| Compound | Case | Theory | Remark | ion-clamped dielectric constant perpendicular to c | Optical dielectric constant along the c-axis |
|---|---|---|---|---|---|
| wurtzite GaN with Sr on 4.17% of the cation sites and Ge on 4.17% of the cation sites | stress-free, one quasi-random Ga44Sr2Ge2N48 cell | DFT-PBEsol | the same calculation in r2SCAN+rVV10 missed its lab check | 6.02 | 6.18 |